## B₈As₇P in P3m1, No. 156
DFT-PBEsol results
remark: doubtful
static dielectric constant κ: 10

## PbCd₃SeTe₃ in Pmm2, No. 25
PET-MAD-S 1.6 (machine-learned potential) results
softest optical mode frequency at q = 0 (negative if unstable): 23.08 cm-1

## Ru2RhAl3 in Cmmm
SevenNet-l3i5 (machine-learned potential) results
formation enthalpy: -0.9 eV per atom

## Ti₃V in Cmcm, No. 63
rev-vdW-DF2 results
remark: doubtful: it includes the strain energy of another functional's geometry
formation enthalpy: 0.1 eV per atom

## TaW4Ru in Cmm2
DFT-r2SCAN results
formation enthalpy: 0.0 eV per atom

## Sr₃In₄O₉ in R3, No. 146, using the Sr₃Lu₄O₉ cell parameters
DFT-HSE06 results
theoretical energy band gap: 2.9 eV

## Cs₂K₂ZnBiP in R3m, No. 160
DFT-PBEsol results
volume per atom: 42 Å³/atom

## hexagonal InFeO₃, P = 3 GPa
WC results
remark: not the ground state
density of electronic states g(E) within roughly 0.2 eV on either side of the Fermi level: 0.501 states/eV per atom
spin polarization P close to the Fermi level: 42.00 %
max. atomic spin moment ms: 3.801 μ_B

## MgGaAsO in Pca2₁, No. 29
DFT-r2SCAN results
unit-cell edge length a: 6.244 Å
lattice constant b: 7.187 Å
lattice parameter c: 6.005 Å
crystallographic density Dx: 4.559 g/cm^3
avg. NN distance rNN: 2.102 Å
average nearest-neighbor distance for gallium atoms: 1.971 Å

## Ni₅PdCu₂ in I4/mmm, No. 139
DFT (LDA) results
remark: doubtful: it includes the strain energy of another functional's geometry
formation enthalpy: 0.1 eV per atom

## Zr₆C₂O in P-31m, No. 162
r²SCAN+SOC results
density of electronic states g(E) within roughly 0.2 eV on either side of the Fermi level: 0.880 states/eV per atom

## Zn₂GeO₄ in I-42m, No. 121
evGW0@r²SCAN results
theoretical smallest direct gap: 4.779 eV
experimental value: Zn2GeO4 (R-3): band gap 4.68 eV

## Rh₃PdGa₂ in P2/m, No. 10
SevenNet-l3i5 (machine-learned potential) results
GH: 45.65 GPa
polycrystalline Young's modulus (Hill): 126.4 GPa
Poisson's ratio from the Hill-averaged bulk and shear moduli: 0.385
polycrystalline longitudinal sound velocity: 4.773 km/s
transverse acoustic velocity vT in polycrystalline form: 2.066 km/s
ΘD (elastic): 285.9 K

## MnFePdGa in F-43m, No. 216
DFT-PBEsol results
crystallographic density Dx: 9.426 g/cm^3
avg. NN distance rNN: 2.541 Å
unit-cell edge length a: 5.869 Å
⟨d⟩ from the Pd site to its 8 NNs: 2.541 Å

## WPdNi₄ in F-43m, No. 216
SevenNet-0 (machine-learned potential) results
GH: 77.64 GPa
polycrystalline Young's modulus (Hill): 207.9 GPa
C11: 290.1 GPa
C12: 177.2 GPa
C44: 96.10 GPa
Poisson's ratio from the Hill-averaged bulk and shear moduli: 0.339

## MgZnCdSeTe₂ in C2, No. 5
DFT-r2SCAN results
volume per atom: 30 Å³/atom